{"compound": "the aqueous cleavage of the Ge-H bond of GeH(SiH3)2-H (a cluster model of SiGe) by OH⁻", "system": "3 further explicit waters, etchant at 1 mol/L, direct path with no adduct", "method": "ωB97M-V/SMD//B3LYP-D4", "remark": "this method missed its lab check; ωB97M-V's barriers for Ge and SiGe are far above those from measured etch rates", "gas-phase electronic part of the Gibbs energy barrier at 25 °C [kJ/mol]": 38.6, "continuum solvation part of the Gibbs energy barrier at 25 °C [kJ/mol]": 41.1, "zero-point part of the Gibbs energy barrier at 25 °C [kJ/mol]": -5.1, "thermal enthalpy part of the Gibbs energy barrier at 25 °C [kJ/mol]": 0.8, "entropic (-TΔS) part of the Gibbs energy barrier at 25 °C [kJ/mol]": 50.1}
{"compound": "InGaZnO4 (IGZO)", "space_group": "P2/m", "system": "hydrogen in an interstitial position complexed with the oxygen self-interstitial, ordered cation arrangement, net magnetization 1 μB (q = +2), 0 μB (q = +1), local-minimum rather than ground-state structure for q = +1", "method": "DFT-HSE06", "remark": "the pair isn't bound at some charges; one vibration describes it poorly; from an extrapolated curve; such values missed their lab check", "Huang Rhys factor (charge +2, from the geometry of charge +1)": 25}
{"compound": "the gas-phase ligand exchange Al(CH3)2Cl + BH3 → AlH(CH3)2 + BH2Cl", "method": "ωB97X-D3(BJ)", "Al-H distance (new bond in the first product) [Å]": 1.59, "Al-H Mayer bond order (new bond in the first product)": 0.94, "Hirshfeld charge on the Al in the first product [e]": 0.55}
{"compound": "wurtzite GaN doped with 33.3% Y on the cation sites", "system": "(0001) film, in-plane biaxial strain -2%, a single quasi-random Ga32Y16N48 configuration", "method": "r2SCAN+rVV10", "remark": "this method missed its lab check", "optical permittivity perpendicular to c": 5.98, "optical permittivity along c": 6.06}
{"compound": "gas-phase reaction InMe3 → InMe2 + Me", "method": "PBE0-D3(BJ)", "In-C distance to the leaving ligand in the reactant [Å]": 2.166, "total Wiberg-Mayer bond order to the leaving ligand": 0.84, "relaxed force constant of the bond that breaks [N/m]": 184, "Bader charge on the leaving ligand in the reactant [e]": -0.41, "electronic dissociation energy to unrelaxed fragments [kJ/mol]": 306}
{"compound": "F-adatom-covered β-Mo2N(001) (Mo/N-terminated)", "system": "slab area 1.08 × 10⁻¹⁴ cm² per cell", "method": "rev-vdW-DF2", "remark": "not checked against measurements; the surface itself rearranges; at best metastable in rev-vdW-DF2; may be far too high, as forms that rebuild the surface were set aside", "mean formation energy per adsorbate (20.4 per nm², against F2(g)) [eV]": -3.06}
{"compound": "α-cristobalite SiO2(101) with 4.9 single silanols per nm²", "system": "O atom (in a molecule with no bond to the surface; bonded to C; accepting 2 H bonds from O) of intact adsorbed acetic acid, coverage 0.61 per nm²", "method": "HSE06 ΔSCF on r2SCAN+rVV10 geometries", "remark": "its lab check passed, but had no case like this", "core-level O 1s binding energy (from the vacuum level of the adsorbate-free surface, calibrated to one measured line) [eV]": 538.28, "core-level O 1s binding-energy shift (relative to the substrate's own line) [eV]": 0.33}
{"compound": "amorphous Si3N4 with surface densities of 4.3 NH2 and 4.3 NH per nm²", "system": "reaction RuCpEt(CO)2 → RuC9H10O2* (in which the surface's Si-N bond parts; RuCpEt(CO)2 = dicarbonyl(cyclopentadienyl)(ethyl)ruthenium) at a full inhibitor layer of acetylacetone (enol) (bound by Hacac + NH2* → C5H7O2* + NH3; 3.4 per nm²), less one molecule per cell,, 1.16 nm² of surface per supercell", "method": "r2SCAN+rVV10", "remark": "not checked against measurements; its edge-sharing tetrahedra may be unusually reactive; one patch of a glass that a learned potential made; the slab has a lower form", "transition-state energy (relative to the separated reactants) [eV]": 1.32, "activation barrier (from the adsorbed state) [eV]": 2.17, "shift of the transition-state energy by the inhibitor (inhibited less uninhibited surface, each at its best site) [eV]": 0.96, "reaction energy (from the separated reactants to the adsorbed products) [eV]": 0.71}
{"compound": "Si40C44H60 model of a-SiC:H at 42 at% H", "system": "reaction Si-H + H2O → Si-OH + H2 of one molecule with one Si-H bond, one 1.49 Å bond selected for low TS energy, d(Si–H) = 1.49 Å and d(Si–C) = 1.85, 1.93, 1.97 Å at the attacked Si, leaving H bonded to 1 Si", "method": "PBE0-D3(BJ) on r2SCAN+rVV10 geometries", "remark": "the glass is a bond-switching model", "theoretical gap of the cell at Γ (before the molecule comes) [eV]": 4.47, "theoretical gap of the cell at Γ (with the molecule beside it, before it reacts) [eV]": 4.46, "theoretical gap of the cell at Γ (at the transition state) [eV]": 4.47, "theoretical gap of the cell at Γ (in the product) [eV]": 4.47}
{"compound": "aqueous-phase reaction FeCl3(H2O)3 → FeCl3(OH)⁻ + 2 H2O + H⁺", "method": "ωB97M-V/SMD//B3LYP-D4 with no outer waters and a literature proton hydration energy", "remark": "this method missed its lab check; the method's mean absolute error on like measurements is 4.1 log units", "pKa at 25 °C": -2.5, "standard Gibbs energy of reaction at 25 °C [kJ/mol]": -14.2}
{"compound": "YF3(010)", "system": "reaction YI* + 2 F* → Y vacancy + YF2I(g) at a top Y atom (originally bonded to 8 F), 1.66 nm² cell", "method": "r2SCAN+rVV10", "remark": "not checked against measurements", "desorption energy of the etch product [eV]": 6.41}
{"compound": "isolated neutral Ru–Os atom pair", "system": "lowest state found, E(AB) − E(A) − E(B)", "method": "scalar-relativistic LDA", "remark": "not checked against measurements; lacks spin-orbit coupling, which matters here", "interaction energy (1.1 Å apart) [eV]": 135.2, "interaction energy (1.2 Å apart) [eV]": 78.46, "interaction energy (1.3 Å apart) [eV]": 43.65, "interaction energy (1.4 Å apart) [eV]": 22.43, "interaction energy (1.5 Å apart) [eV]": 9.645, "interaction energy (1.6 Å apart) [eV]": 2.082}
{"compound": "C-type yttria", "system": "phosphorus atom occupying an yttrium lattice site, Wyckoff position 24d, 6 O neighbors, mean distance 2.28 Å, chemical potentials referenced to the elemental phases (Δμ_i = 0)", "method": "r2SCAN with HSE06 band edges", "remark": "not checked against measurements", "formation energy with Fermi level in mid gap [eV]": 5.32, "most stable charge with Fermi level in mid gap [e]": 2}
{"compound": "Cu", "space_group": "Fm-3m", "system": "averaged over orientations, single crystal with fully diffuse surfaces", "method": "RPBE + a Boltzmann size-effect model", "remark": "not checked against measurements", "square-wire resistivity at 295 K (5 nm wide) [μΩ cm]": 15.4, "square-wire resistivity at 295 K (10 nm wide) [μΩ cm]": 8.68, "square-wire resistivity at 295 K (20 nm wide) [μΩ cm]": 5.25, "square-wire resistivity at 295 K (50 nm wide) [μΩ cm]": 3.16}
{"compound": "amorphous HfO2 with 6.7×10¹⁴ OH/cm²", "system": "reaction O-[C4H12NSi]* + HfI4 → O-HfI3* + [C4H12NSi]I at a full inhibitor layer of bis(dimethylamino)dimethylsilane (bound by SiMe2(NMe2)2 + H* → SiC4H12N* + C2H7N; 1.7 per nm²), 1.19 nm² slab cell, gas phase at 10 Pa", "method": "transition-state theory on HSE06-D3(BJ)//r2SCAN+rVV10", "remark": "not checked against measurements; an unconfirmed saddle; one patch of a glass that a learned potential made; with estimated vibrations", "log10 of the net rate per site in s⁻¹, ignoring competing reactions (150 °C)": -13.6, "log10 of the net rate per site in s⁻¹, ignoring competing reactions (250 °C)": -11.5, "log10 of the net rate per site in s⁻¹, ignoring competing reactions (350 °C)": -10.1}
{"compound": "epitaxial Pd film lattice-matched in plane to the bare ZrN(100) substrate", "method": "rev-vdW-DF2", "remark": "the same calculation in r2SCAN+rVV10 missed its lab check on wetting", "energy per atom to add monolayer 1 from the unstrained bulk metal (negative if it wets) [eV]": 0.44, "energy per atom to add monolayer 2 from the unstrained bulk metal [eV]": -0.08, "energy per atom to add monolayer 3 from the unstrained bulk metal [eV]": 0.02, "change in surface energy from the first monolayer, against the bulk metal [J/m²]": 0.67, "binding energy per atom of the first monolayer against free atoms (positive if bound) [eV]": 3.58}
{"compound": "RuO(OH)* dissociation into RuO* and OH* on Ru(0001)", "method": "rev-vdW-DF2", "remark": "this method missed its lab check", "activation barrier from the adsorbed reactant [eV]": 0.72}
{"compound": "clean (2 × 1) Si(001) surface", "system": "band of the rock of SiH3 bonded to Ge (2 modes per cell) at the reacting site after the step SiH4(g) → SiH3* + H* (at neighbouring atoms of two dimers in one row (bare Si and bare Ge)), computational cell 2.4 nm² in area", "method": "rev-vdW-DF2", "remark": "not checked against measurements; the product may have lower forms", "infrared intensity (per cell, field normal to the surface) [km/mol]": 0.6}
{"compound": "dissociation of an isolated CF3CF2CHF2 molecule into CF3CF2CHF and F⁻ upon capture of a free electron", "system": "parent molecule: 1,1,1,2,2,3,3-heptafluoropropane", "method": "B2GP-PLYP-D3(BJ)//ωB97X-D3(BJ)", "remark": "not checked against measurements", "thermochemical threshold energy at 0 K [eV]": 1.52}
{"compound": "gas-phase reaction AlCl2(OMe) → AlCl2 + OMe", "method": "a collision-limit estimate on ωB97M(2)//PBE0-D3(BJ)", "remark": "not checked against measurements", "log10 of an upper bound on the high-pressure rate constant in s⁻¹ (200 °C)": -33.4, "log10 of an upper bound on the high-pressure rate constant in s⁻¹ (300 °C)": -24.3, "log10 of an upper bound on the high-pressure rate constant in s⁻¹ (400 °C)": -18.0}
{"compound": "CaRu2As2", "space_group": "I4/mmm", "system": "r2SCAN structure", "method": "LAK", "ballistic conductance per area (across the (001) plane) [×10¹⁵ S/m²]": 0.437, "ballistic conductance per area (across the (100) plane) [×10¹⁵ S/m²]": 0.327, "ballistic conductance per area (across the (110) plane) [×10¹⁵ S/m²]": 0.316, "ballistic conductance per area (across the (101) plane) [×10¹⁵ S/m²]": 0.343, "ballistic conductance per area (across the (111) plane) [×10¹⁵ S/m²]": 0.326}
{"compound": "intermediate of the gas-phase reaction RuCp2 + SiF(OSiH3)3 → RuCpF + Si(OSiH3)3(cyclo[CHCHCHCHCH])", "system": "singlet, with both the old and the new bonds; second reactant: a molecular model of a fluoride; surface modeled: silica", "method": "ωB97M-V//ωB97X-D3(BJ)", "remark": "not checked against measurements", "enthalpy at 298 K relative to the separated reactants [kJ/mol]": 227.8}
{"compound": "amorphous In-Ga-Zn oxide (In:Ga:Zn = 5:1:6)", "system": "Zn atom (bonded to 4 O at 1.94 to 2.12 Å), defect-free, quenched sample 2", "method": "DFT-r2SCAN", "remark": "such values missed their lab check; a learned potential made the glass; the sign means little, as η is near 1", "quadrupole coupling C_Q of ⁶⁷Zn [MHz]": 27.7, "field-gradient asymmetry η": 0.98}
{"compound": "α-AlF3(01-12) at its sixfold-coordinated site", "system": "ligand transfer F* + SiCl4 → Cl* + SiFCl3, which hands Cl to a top Al atom (originally bonded to 6 F), periodic surface cell, 1.92 nm² in area", "method": "r2SCAN+rVV10", "remark": "this method missed its lab check on barriers; a higher saddle may lie on the way; the barrier may be largely the molecule's release from another site; the saddle may be that of another motion", "activation barrier (from the adsorbed state) [eV]": 0.87, "transition-state energy (relative to the separated reactants) [eV]": 0.18, "reverse barrier (from the adsorbed products) [eV]": 1.45, "overall barrier (largest rise from any state to a later one, desorption included) [eV]": 1.09}
{"compound": "V_O+H complex in a-InZnO with In:Zn = 2:1", "system": "q = +1, H–In = 1.81 and 2.15 Å, nearest O at 2.58 Å from H", "method": "DFT-r2SCAN", "remark": "a learned potential made the glass; this method's wavenumbers just missed their lab check", "highest harmonic wavenumber of H [cm-1]": 1501, "Bader charge of H [e]": -0.44}
{"compound": "P42/nmc tetragonal HfO2, Ba on 3.12% of cation sites, compensating O vacancies on 1.56% of O sites", "system": "epitaxially strained to the (001) plane of the polar phase at +1% biaxial strain, in its own lowest-energy orientation, single Hf31BaO63 SQS", "method": "DFT-PBEsol", "remark": "the same calculation in r2SCAN+rVV10 missed its lab check; the tetragonal cell is distorted, and is tetragonal only on average", "mean static permittivity (at fixed strain)": 35.6, "static permittivity normal to the film (at fixed strain, with its fourfold axis in the film's plane)": 40.2, "lowest principal static permittivity (at fixed strain)": 26.1, "middle principal static permittivity (at fixed strain)": 34.5, "highest principal static permittivity (at fixed strain)": 46.3}
{"compound": "gaseous Si", "system": "name: silicon atom", "method": "ωB97M-V//ωB97X-D3(BJ)", "remark": "not checked against measurements", "adiabatic ionization energy [eV]": 7.90}
{"compound": "hexagonal boron nitride", "system": "silver atom occupying a boron lattice site", "method": "r2SCAN+rVV10", "remark": "the spin is unsure; this charge state isn't settled", "local moment on the Ag atom (charge 0, in its PAW sphere) [μB]": 0.29}
{"compound": "gaseous Pb(OH)2", "method": "ωB97M-V//PBE0-D3(BJ)", "ground-state spin multiplicity": 1}
{"compound": "gaseous PH(iPr)", "system": "name: hydrido(isopropyl)phosphorus", "method": "ωB97M-V//ωB97X-D3(BJ)", "P 3p share of the extra electron's orbital in the relaxed anion [%]": 93, "root-mean-square radius of the extra electron's orbital in the relaxed anion [Å]": 1.8}
{"compound": "amorphous In-Ga oxide (In:Ga = 3:1)", "system": "In atom (bonded to 5 O; to 6 O without the defect; 2.77 Å from the defect) at interstitial H (charge +1; as a hydroxyl; nearest metals In at 2.7 Å, In at 2.8 Å, In at 2.8 Å, In at 3.0 Å and In at 3.0 Å)", "method": "HSE06 on r2SCAN geometries", "remark": "such values missed their lab check, which had only other elements; a learned potential made the glass; includes a lasting rearrangement of the glass", "quadrupole coupling C_Q of ¹¹⁵In [MHz]": 153}
{"compound": "twin boundary on (132) in the C54 phase of TiSi2", "system": "axis convention a < b < c (shortest to longest)", "method": "RPBE", "remark": "not checked against measurements", "work of separation [J/m²]": 2.54}